BAs (F-43m), relaxed (111)[11-2] shear, constant hydrostatic P = 8 GPa, stress and strain measured from the pressurized state | DFT-r2SCAN | shortest B-As distance (among the unstrained crystal's neighbours, at the highest stress): 2.01 Å | longest B-As distance (among the unstrained crystal's neighbours, at the highest stress): 2.20 Å